Task: estimate the r²SCAN-L result for CdHg3Sb4As4 (R3m) (remark: doubtful: it includes the strain energy of another functional's geometry).
Answer: mixing enthalpy with respect to R3m HgSbAs and R3m CdSbAs 20.32 meV/atom